First-principles data

We ran SevenNet-l3i5+D3(BJ) (machine-learned potential) on β-tin nitride in P6$_3$/m, hexagonal (+1.5% uniaxial strain along [0001], other dimensions held) and found that its elastic strain energy is 2.718 meV/atom and its longitudinal stress in uniaxial tension (+) or compression (−) is 3.346 GPa.

We ran vdW-DF on magnesium iodide in R-3m, rhombohedral (-1.6% biaxial strain in the (0001) plane) and found that its elastic strain energy is 3.479 meV/atom and its mean biaxial stress (tension positive) is -0.964 GPa.

When Sc$_2$ZrAs$_2$S$_2$ in Pmmm, orthorhombic (+3% biaxial strain in the (010) plane, other dimensions held) is calculated with SevenNet-l3i5 (machine-learned potential), the elastic strain energy is 22.91 meV/atom and the mean biaxial stress (tension positive) is 5.274 GPa.

When Co5Cu in P-62m (+1.2% uniaxial strain along [1-100]) is calculated with MEAM (force field), the elastic strain energy is 1.095 meV/atom and the longitudinal stress in uniaxial tension (+) or compression (−) is 2.569 GPa.

We ran PET-OMAD-S (machine-learned potential) on NbMoN$_2$ in P-3m1, trigonal (-3% uniaxial strain along [0001]) and found that its elastic strain energy is 17.93 meV/atom and its longitudinal stress in uniaxial tension (+) or compression (−) is -18.52 GPa.

When anatase TiO2 in I41/amd (+2% uniaxial strain along [001], other dimensions held) is calculated with rigid-ion Morse (force field), the elastic strain energy is 2.836 meV/atom and the longitudinal stress in uniaxial tension (+) or compression (−) is 3.891 GPa.

When Li2TiF6 in P42/mnm (-4.5% biaxial strain in the (001) plane, other dimensions held) is calculated with PET-MAD-S 1.6 (machine-learned potential), the elastic strain energy is 21.34 meV/atom and the mean biaxial stress (tension positive) is -8.191 GPa.

We ran PET-OMat-S+D3(BJ) (machine-learned potential) on Ga$_5$Al$_3$As$_2$Sb$_6$ in Pm, monoclinic (+2.4% uniaxial strain along [010]) and found that its elastic strain energy is 3.665 meV/atom and its longitudinal stress in uniaxial tension (+) or compression (−) is 1.761 GPa.